Q: What does r²SCAN+rVV10 give for Ba8Pt3S (R-3m)?
A: The ⟨q_Bader⟩(Ba) is 0.89 e, the ⟨q_Bader⟩(Pt) is -1.80 e and the ⟨q_Bader⟩(S) is -1.50 e.